Calculated properties

Q: What does RPBE give for MgCu2-type Al₂Ca?
A: The density of states within about 0.2 eV of the Fermi level is 0.461 states/eV per atom.